First-principles data

* short-circuited W(110)/wurtzite AlN(0001)/W(110) capacitor, 8 cation planes thick, bcc W strained to fit the film, abrupt single-domain model, polarized from bottom to top, with one N vacancy in the layer of cation plane 7 from the bottom, one per 42 Å², neutral cell, planes counted from the interface that the polarization points away from: r2SCAN+rVV10 (remark: not checked against measurements) layer-projected DOS at the Fermi energy, cation layer 1 0.012 per eV per cation, layer-projected DOS at the Fermi energy, cation layer 2 0.00095 per eV per cation, layer-projected DOS at the Fermi energy, cation layer 3 0.00011 per eV per cation, layer-projected DOS at the Fermi energy, cation layer 4 2.6e-05 per eV per cation, layer-projected DOS at the Fermi energy, cation layer 5 0.00014 per eV per cation, layer-projected DOS at the Fermi energy, cation layer 6 0.00087 per eV per cation
* the reaction 3 WOF4(g) + 3/2 CH3CH2I(g) → W(s) + 2 WF6(g) + 3 CO(g) + 3 H2(g) + 3/2 HI(g): ωB97M(2) with measured sublimation enthalpies (remark: the same calculation in ωB97M-V missed its lab check) change in enthalpy on reaction, ΔH, at 298 K 5.90 eV
* amorphous indium gallium oxide with an atomic In:Ga ratio of 1:5, Ga atom (with a share of the trapped electrons; neighbours O at 1.90, 1.95 and 2.04 Å; nearest metal In at 2.66 Å; 2.61 Å from the defect) at interstitial H (charge -1; as a hydroxyl; nearest metals Ga at 2.4 Å, Ga at 2.6 Å, Ga at 2.7 Å, Ga at 2.7 Å and Ga at 2.8 Å): r2SCAN (remark: a learned potential made the glass; metals trap two of the electrons, and in HSE06 such forms are almost never as stable as charge +1) n$_{s}$(defect) − n$_{s}$(no defect) within the same atom's sphere 0.20
* cubic AlSb (space group F-43m, no. 216), under (111)[11-2] shear, all other stress components relaxed: RPBE (remark: the same calculation in r2SCAN missed its lab check) ideal shear strength (first maximum of the true stress) 3.80 GPa
* the reaction cyclo[CH(SiH)CHCHCHCH]* → (Cp)* + SiH* on Si-terminated Mo5Si3(110): optB88-vdW//rev-vdW-DF2 (remark: the same calculation in rev-vdW-DF2 missed its lab check) E$_{a}$ from the adsorbed reactant 0.96 eV
* single oxygen vacancy flanked by 2 N that substitute for 2 O, near the interface of amorphous SiO$_{2}$ on amorphous InGaZnO$_{4}$, a-SiO$_{2}$ side of interface 1, d = 0.3 Å: HSE06 (remark: one site in one model; a metastable level; involves a charge at which two N have bonded as N2 or its anion; includes a wider rearrangement of the stack; an unsure charge correction; this method missed its lab check) (+6/+5) charge transition level above the VBM of amorphous InGaZnO$_{4}$ 1.17 eV
* pristine α-quartz SiO$_{2}$(0001) reconstructed to close the surface with siloxane bridges, reaction H2S → SH* + H* (dissociative adsorption), computational cell spanning 1.44 nm^2: HSE06-D3(BJ)//r2SCAN+rVV10 (remark: not checked against measurements) reaction energy from separated reactants to product at the most stable site found -0.19 eV
* MoO$_{2}$I$_{2}$* → MoOI$_{2}$* + O* on Mo(321) precovered with 10.8 O/nm², periodic surface cell of 1.11 square nanometres: harmonic transition-state theory on optB88-vdW//rev-vdW-DF2 (remark: the same calculation in rev-vdW-DF2 missed its lab check on clean surfaces' barriers; the layer rearranges into a higher form than its reference, and a lower one may exist; it may split as it lands; the barrier may be far too high, as the path may not begin at the reactant's lowest pose; the saddle has no imaginary mode on a rigid slab; may be too fast, as any rise to the separated fragments isn't counted) log10(k$_{1}$/s⁻¹), forward step, T = 200 °C 3.4, log10(k$_{1}$/s⁻¹), forward step, T = 300 °C 5.2, log10(k$_{1}$/s⁻¹), forward step, T = 400 °C 6.4